Simulation summary

Crystal; Space group; System; Method; Result
Ga₂PdIrSr; I-4m2, No. 119; -; PET-OMAD-S (machine-learned potential); lowest optical phonon frequency at Γ (imaginary shown as negative) 101.8 1/cm
Bi₂PbZn; I-42d, No. 122; -; PET-OMat-S (machine-learned potential); lowest optical phonon frequency at Γ (imaginary shown as negative) 25.87 1/cm
ordered Mg₀.₂Cd₀.₈O; I-4, No. 82; under uniaxial strain of -2.25% in the [001] direction, other dimensions fixed; MACE-MPA-0 (machine-learned potential); lowest optical phonon frequency at Γ (imaginary shown as negative) 78.12 1/cm
AlBaNaH₆; F-43m, No. 216; -; DFT-r2SCAN; "lowest optical phonon frequency at Γ (imaginary shown as negative) 90.10 1/cm; average ε∞ 3.636; direction-averaged n(0) 1.907; Δn (ne − no) 0.000"
TiSiC2; P-4m2; -; DFT-PBEsol; "lowest optical phonon frequency at Γ (imaginary shown as negative) 255.5 1/cm; κl,avg (300 K) 80.45 W/m·K; in-plane (⊥ c) lattice thermal conductivity at room temperature 96.34 W/m·K; c-axis κ_lat at room temperature 48.65 W/m·K; average κL at room temperature (isotopically pure) 87.20 W/m·K"
SnSi3Ge6; Cm; +1.12% shear strain between [010] and [100]; DFT-HSE06; lowest optical phonon frequency at Γ (imaginary shown as negative) 71.65 1/cm
Zr₂YN₃; I4/mmm, No. 139; -; PET-MAD-S 1.6 (machine-learned potential); lowest optical phonon frequency at Γ (imaginary shown as negative) 163.2 1/cm
ZnPb2Se3; P-3m1; -; vdW-DF-C09; lowest optical phonon frequency at Γ (imaginary shown as negative) 42.08 1/cm
SnTi₃; Pm-3m, No. 221; -0.5% axial strain in the [111] direction; DFT-r2SCAN; lowest optical phonon frequency at Γ (imaginary shown as negative) 161.4 1/cm
Bi2Sc2STe5; R3m; -; r2SCAN+rVV10; lowest optical phonon frequency at Γ (imaginary shown as negative) 17.37 1/cm
RuRhP; F-43m; -; BLYP; lowest optical phonon frequency at Γ (imaginary shown as negative) 185.1 1/cm
SrMgSb; I4/mmm; -; PET-OMat-S (machine-learned potential); lowest optical phonon frequency at Γ (imaginary shown as negative) 64.17 1/cm